Calculated properties

ScAl3 (Pm-3m), substitutional Mo solute on the Sc site at a coherent (111) twin boundary, twinned by reflection, its bulk site taken as zero by PBEsol on rescaled r2SCAN geometries (VASP) (remark: not checked against measurements; the reference site may not be converged) => E_site at d = 0.0 Å from the fault center (next to 12 Al) 0.018 eV, E_site at d = 2.3 Å from the fault center (next to 12 Al) -0.107 eV
Ge (Fd-3m), substitutional P solute on the Ge site at a coherent (111) twin boundary, +1 charge state, referenced to the corresponding site in the bulk by PBEsol on rescaled r2SCAN geometries (VASP) (remark: not checked against measurements) => relative energy of the site with local hexagonal stacking at a distance of 1.2 Å from the middle of the fault -0.024 eV, site energy ΔE in a cubic (ABC) stacking environment, 2.1 Å from the central plane of the planar defect -0.025 eV
GaAs (F-43m), Ca on Ga's site at the intrinsic stacking fault on (111), charge -1, relative to its site in the bulk on the polar fault's lower-energy side by PBEsol on rescaled r2SCAN geometries (VASP) (remark: not checked against measurements; uncertain by about 0.005 eV from the potential step across the fault) => site energy at 0.4 Å from the fault center toward the cation face (hexagonal stacking) -0.164 eV, site energy at 2.9 Å from the fault center toward the anion face (hexagonal stacking) -0.065 eV
Ru (P6_3/mmc), Au impurity on the (0001) surface, unreconstructed, B-type step (close-packed, triangular microfacet) on the vicinal (01-19) surface, mean terrace width 10.5 Å, alternating A and B steps, one Au per 8.1 Å of step edge, relative to Au substituting for a surface-layer Ru atom at the terrace centre by GGA-PBEsol (remark: not checked against measurements) => site energy of the solute embedded in the step edge in place of one ruthenium atom -0.18 eV, E_site (solute replacing top-layer Ru at the step foot) 1.07 eV, site energy as a step-attached adatom (extra Ru atom referenced to the bulk) 0.03 eV, E_site (solute adatom on the terrace, μ_Ru = E_bulk per atom) 0.64 eV
Au (Fm-3m), substitutional Bi solute on the Au site at a coherent (111) twin boundary, with respect to the same site in the bulk by r2SCAN (VASP) (remark: not checked against measurements) => relative energy of the site with local hexagonal stacking at a distance of 0.0 Å from the middle of the fault -0.070 eV, site energy ΔE in a cubic (ABC) stacking environment, 2.4 Å from the central plane of the planar defect -0.043 eV, site energy ΔE in a cubic (ABC) stacking environment, 4.8 Å from the central plane of the planar defect -0.002 eV
GaSb (F-43m), Y substituting for Ga at the (110) antiphase boundary, 0 charge state, referenced to the corresponding site in the bulk by r2SCAN (VASP) (remark: not checked against measurements) => site energy at 1.0 Å from the fault center with 1 Ga and 3 Sb neighbors 0.613 eV, E_site at d = 3.3 Å from the fault center (next to 4 Sb) -0.057 eV, E_site at d = 5.4 Å from the fault center (next to 4 Sb) -0.002 eV
Al (Fm-3m), substitutional Sn solute on the Al site at a coherent (111) twin boundary, with respect to the same site in the bulk by RPBE on rescaled r2SCAN geometries (VASP) (remark: not checked against measurements) => relative energy of the site with local hexagonal stacking at a distance of 0.0 Å from the middle of the fault -0.080 eV, site energy ΔE in a cubic (ABC) stacking environment, 2.3 Å from the central plane of the planar defect -0.015 eV
Si (Fd-3m), potassium interstitial at an intrinsic-type stacking fault with (111) fault plane, q = +1, with respect to the lowest-energy site in the bulk by HSE06 on r2SCAN geometries (VASP) (remark: not checked against measurements) => E_site at d = 1.6 Å from the fault center (next to 6 Si) -1.559 eV
SiC (P6_3mc), C_Si at a triple Shockley stacking fault (3SSF) of type (5,3) on (0001), 4H structure, Zhdanov indices listed towards the silicon face, 0 charge state, its cubic site in the unfaulted crystal taken as zero by r2SCAN (VASP) (remark: not checked against measurements) => relative defect energy ΔE at a cubic (k) site 0.9 Å from the fault mid-plane towards the anion-polar face 0.016 eV, site energy at 1.6 Å from the fault center toward the cation face (hexagonal stacking) 0.038 eV, relative defect energy ΔE at a cubic (k) site 3.5 Å from the fault mid-plane towards the anion-polar face 0.009 eV, site energy at 4.1 Å from the fault center toward the cation face (cubic stacking) -0.009 eV, site energy at 14.2 Å from the fault center toward the cation face (hexagonal stacking) 0.044 eV
Ag (Fm-3m), substitutional Sb solute on the Ag site at a coherent (111) twin boundary, with respect to the same site in the bulk by r2SCAN (VASP) (remark: not checked against measurements) => relative energy of the site with local hexagonal stacking at a distance of 0.0 Å from the middle of the fault -0.030 eV, site energy ΔE in a cubic (ABC) stacking environment, 2.4 Å from the central plane of the planar defect -0.018 eV, site energy ΔE in a cubic (ABC) stacking environment, 4.8 Å from the central plane of the planar defect -0.001 eV
Ni (Fm-3m), Cd impurity on the (111) surface, close-packed B step (triangular riser) of the non-reconstructed (332) vicinal face, 11.3 Å terrace width, Cd line density 1 per 7.3 Å of step, reference state: Cd dopant in a topmost-layer Ni site midway across the terrace by GGA-PBEsol (remark: not checked against measurements) => site energy of the solute embedded in the step edge in place of one nickel atom -0.37 eV, E_site (solute replacing top-layer Ni at the step foot) 1.08 eV, site energy as a step-attached adatom (extra Ni atom referenced to the bulk) -0.28 eV, E_site (solute adatom on the terrace, μ_Ni = E_bulk per atom) 0.25 eV
InAs (F-43m), Cd on In's site at the intrinsic stacking fault on (111), charge -1, relative to its site in the bulk on the polar fault's lower-energy side by PBEsol on rescaled r2SCAN geometries (VASP) (remark: not checked against measurements; uncertain by about 0.005 eV from the potential step across the fault) => site energy at 0.4 Å from the fault center toward the cation face (hexagonal stacking) 0.025 eV, site energy at 3.1 Å from the fault center toward the anion face (hexagonal stacking) 0.006 eV
InP (F-43m), Ge substituting for P at an intrinsic stacking fault (ISF) on (111), q = -1, with respect to the same defect in the bulk on the polar fault's low-energy side by HSE06 on r2SCAN geometries (VASP) (remark: not checked against measurements; uncertain by about 0.005 eV from the potential step across the fault) => site energy at 0.4 Å from the fault center toward the anion face (hexagonal stacking) 0.027 eV, site energy at 3.0 Å from the fault center toward the cation face (hexagonal stacking) 0.038 eV, relative defect energy ΔE at a cubic (k) site 3.9 Å from the fault mid-plane towards the anion-polar face 0.005 eV
Cu (Fm-3m), Ru impurity on the (100) surface, surface: vicinal (9 -1 1) (no reconstruction), step-edge direction: [011], terrace width: 11.4 Å, coverage: 1 Ru per 7.6 Å of step, reference: Ru substituted for top-layer Cu at mid-terrace by r2SCAN+rVV10 on rescaled PBEsol geometries (remark: not checked against measurements; a single point with large forces left, so relaxing it would change the energy; relaxed with another moment than this method's) => site energy of the solute embedded in the step edge in place of one copper atom 0.12 eV, E_site (solute replacing top-layer Cu at the step foot) -0.33 eV, site energy as a step-attached adatom (extra Cu atom referenced to the bulk) 0.60 eV, E_site (solute adatom on the terrace, μ_Cu = E_bulk per atom) 1.22 eV
GaP (F-43m), Ge on P's site at the coherent twin boundary on (111), a rotation twin, charge -1, relative to its site in the bulk on the polar fault's lower-energy side by PBEsol on rescaled r2SCAN geometries (VASP) (remark: not checked against measurements; uncertain by about 0.005 eV from the potential step across the fault) => site energy at 1.2 Å from the fault center toward the cation face (hexagonal stacking) 0.003 eV, relative defect energy ΔE at a cubic (k) site 2.0 Å from the fault mid-plane towards the anion-polar face 0.006 eV, site energy at 4.3 Å from the fault center toward the cation face (cubic stacking) -0.001 eV
AlP (F-43m), Se on P's site at the intrinsic stacking fault on (111), charge +1, relative to its site in the bulk on the polar fault's lower-energy side by PBEsol on rescaled r2SCAN geometries (VASP) (remark: not checked against measurements; uncertain by about 0.005 eV from the potential step across the fault) => site energy at 0.4 Å from the fault center toward the anion face (hexagonal stacking) 0.045 eV, site energy at 2.8 Å from the fault center toward the cation face (hexagonal stacking) 0.008 eV, site energy at 5.9 Å from the fault center toward the cation face (cubic stacking) -0.003 eV